compound  symmetry  system  functional  remark  result
gaseous tert-butanol (tBuOH)  -  C atom (bonded to O and 3 C), free gas-phase molecule  r²SCAN ΔSCF on r²SCAN+rVV10 geometries  -  core-level C 1s binding energy (from the vacuum level, calibrated to one measured line) 292.21 eV; core-level C 1s binding-energy shift (relative to C bonded to 4 H in gaseous CH4) 1.36 eV; initial-state part of the C 1s shift (relative to C bonded to 4 H in gaseous CH4) 2.21 eV; final-state (screening) part of the C 1s shift (relative to C bonded to 4 H in gaseous CH4) -0.85 eV
interstitial B at the (101)[010] symmetric tilt grain boundary in θ-CuAl2  -  most stable interstitial site, one solute atom per 0.92 nm²  r²SCAN  not checked against measurements; a lower structure of the clean boundary exists  segregation energy from an interstitial site in bulk CuAl2 (negative if bound) -0.39 eV
one HF molecule on free-standing graphene with a divacancy whose 4 rim atoms are replaced by O  -  permeation TS  r²SCAN+rVV10  -  distance of its centre of mass from the sheet's mid-plane 0.04 Å; lateral distance of its centre of mass from the defect's centre 0.08 Å; acute angle between the line from the molecule's F to its H and the sheet's normal 66 degrees; Bader charge of the molecule -0.05 e; shortest distance from the molecule's H to the sheet's O 1.39 Å; F-H bond length in the molecule 0.948 Å
tetragonal BTO  -  Mo interstitial defect (Mo_i)  HSE06  the perfect host is probably unstable at 0 K; a lower state may be missing; less sure for a partly filled d or f shell; the host's gap is unsure; this method missed its lab check  transition level above valence band (+2/+1) 2.94 eV; transition level below conduction band (+2/+1) 0.42 eV; transition level above valence band (+1/0) 3.27 eV; transition level below conduction band (+1/0) 0.10 eV
S + Pb system (two neutral atoms in free space)  -  most stable electronic state found, E = 0 for the dissociated atoms  scalar-relativistic PBE0  not checked against measurements; lacks spin-orbit coupling, which matters here  interaction energy (1.6 Å apart) 8.747 eV; interaction energy (1.8 Å apart) 0.184 eV; interaction energy (2 Å apart) -3.412 eV; interaction energy (2.2 Å apart) -4.541 eV
the gas-phase reaction Ga(iPr-fmd)3 → Ga(iPr-fmd)2 + iPr-fmd  -  iPr-fmd: N,N'-diisopropylformamidinato  ωB97M-V//PBE0-D3(BJ)  not checked against measurements  bond dissociation enthalpy at 298 K 368.5 kJ/mol; Gibbs energy of reaction at 298 K and 1 bar 295 kJ/mol; Gibbs energy of reaction at 500 K and 1 bar 243 kJ/mol; Gibbs energy of reaction at 700 K and 1 bar 193 kJ/mol
second intermediate in the aqueous cleavage of the Ge-S bond of Ge(OH)3-SGeH3 (a cluster model of sulfur-passivated germanium) by H2O2 (keeping its O-O bond)  -  3 further explicit waters, etchant at 1 mol/L, associative path; at this point: adduct  ωB97M-V/SMD//B3LYP-D4  -  Ge-S Wiberg bond order (bond to the leaving group) 0.34; intrinsic atomic orbital charge on the central Ge 1.66 e; intrinsic atomic orbital charge on the leaving S -0.22 e
reaction Ru(Me-amd)2(CO)2* + O* → Ru(Me-amd)2(CO)* + CO2* on Ru(0001)  -  Me-amd: N,N'-dimethylacetamidinate  optB88-vdW//rev-vdW-DF2  the same calculation in rev-vdW-DF2 missed its lab check; only an estimate, as no saddle converged  activation barrier from the separately adsorbed reactants 1.11 eV
aqueous reaction Si(NHSiH3)2(OH)-NHSiH3 + HF + H3PO4 (Si–N cleavage, silicon nitride cluster model)  -  associative route in 1 M pre-associated etchant with 3 extra explicit solvent waters  ωB97M-V/C-PCM//B3LYP-D4  this method missed its lab check  Gibbs energy of the reactant complex relative to the separated reactants (25 °C) 41.1 kJ/mol; Gibbs energy of the first transition state relative to the separated reactants (Si-O forms, 25 °C) 52.8 kJ/mol; Gibbs energy of the first intermediate relative to the separated reactants (adduct, 25 °C) 21.8 kJ/mol; Gibbs energy of the second transition state relative to the separated reactants (H transfer, 25 °C) 42.2 kJ/mol; Gibbs energy of the second intermediate relative to the separated reactants (adduct, 25 °C) 43.4 kJ/mol; Gibbs energy of the third transition state relative to the separated reactants (Si-F forms and 2 H transfers, 25 °C) 52.3 kJ/mol
amorphous InGaZnO4 of low density (4.75 g/cm³)  -  Ga atom (bonded to 4 O; 3.56 Å from the defect) at interstitial H (charge -1; as a hydroxyl; nearest metals Zn at 2.5 Å, In at 2.7 Å, In at 2.7 Å, Ga at 2.9 Å and Ga at 3.6 Å)  r²SCAN  not checked against measurements; a learned potential made the glass; it may ionize in a larger cell; metals trap two of the electrons, and in HSE06 such forms are almost never as stable as charge +1; without the cell's charged background, about 0.2 eV higher per unit of positive charge; with the core hole its sign may differ  initial-state Ga 1s binding-energy shift (relative to its element's mean in the defect-free film) 0.23 eV; initial-state Ga 1s binding-energy shift (relative to the same atom without the defect) -0.04 eV
clean C54-TiSi2(001)  -  surface Ti atom (bonded to 8 Si, and to Cl of the adsorbate; 0.1 Å above the adsorbate-free surface's top heavy atom) beside reacted ClF3 (split into Cl (on Ti) and 3 × F (on Ti)), adsorbed at a surface density of 0.64 × 10¹⁴ per cm²  r²SCAN+rVV10  the thin slab distorts; the surface is metastable, as it has a lower form; other products may be lower  shortest bond length Ti-Si 2.64 Å; longest bond length Ti-Si 2.91 Å; bond length Ti-Cl (to the adsorbate) 2.25 Å
wurtzite gallium(III) nitride  P63mc  F incorporated on the N sublattice (F_N), charge +1, spin 1/2, about Cs symmetry, nucleus: Ga with 3 N at 1.95 Å, with the most spin  HSE06  this charge is never the stable one; the isotropic part lacks core polarization  principal ⁶⁹Ga hyperfine value (smallest in size) 1698 MHz; principal ⁶⁹Ga hyperfine value (middle in size) 1698 MHz; principal ⁶⁹Ga hyperfine value (largest in size) 1953 MHz
reaction SiH2F2(g) + e⁻ → SiHF2(g) + H⁻(g)  -  -  B2GP-PLYP-D3(BJ)//ωB97X-D3(BJ)  not checked against measurements  thermochemical threshold energy at 0 K 3.49 eV
methyl-functionalized amorphous SiO2 (model of SiOCH) with 2.8 Si-CH3/nm² and 1.4 OH/nm²  -  reaction [C2H3O2]* + CoCp2 → C5H5* + [C2H3O2]Co(C5H5) (CoCp2 = bis(cyclopentadienyl)cobalt) at a full inhibitor layer of acetic acid (bound by AcOH + OH* → C2H3O2* + H2O; 0.7 per nm²), lateral cell area 1.45 nm², under 10 Pa of gas  transition-state theory on optB88-vdW//r²SCAN+rVV10  not checked against measurements; a higher saddle may lie on the way; from a constrained structure, not a true saddle; its electronic state is in doubt; one patch of a glass that a learned potential made; the slab may have a lower form; with estimated vibrations  log10 of the rate constant of the reaction from the adsorbed state in s⁻¹ (250 °C) -14.9
H interstitial in amorphous In-Ga-Zn-O (In:Ga:Zn = 1:4:1)  -  number of atoms: 174, sample index: 7, Fermi level: CBM, reference: ½H2  HSE06 (relaxed in HSE06)  a learned potential made the glass; not checked against measurements; includes a lasting rearrangement of the glass  formation energy at the most stable site (charge -1, as a hydroxyl beside two trapped electrons) 0.41 eV
surface reaction WBr2(ads) + H(ads) → WBr(ads) + HBr(ads) on W(110)  -  -  harmonic transition-state theory on rev-vdW-DF2  this method missed its lab check on barriers; probably too high; only an estimate, as no saddle converged  log10 of the forward rate constant in s⁻¹ (200 °C, per site at unit coverages) -17.8; log10 of the forward rate constant in s⁻¹ (300 °C, per site at unit coverages) -12.0; log10 of the forward rate constant in s⁻¹ (400 °C, per site at unit coverages) -7.9; log10 of the backward rate constant in s⁻¹ (300 °C, per site at unit coverages) 8.8